With r2SCAN, we obtain for interstitial F in MoSi2 (space group I4/mmm) (under 1 bar of F2, if no compound forms) (remark: not checked against measurements) a log10 of the solubility in F atoms per host atom (100 °C) of -36.4, a log10 of the solubility in F atoms per host atom (400 °C) of -22.0 and a log10 of the solubility in F atoms per host atom (800 °C) of -15.3.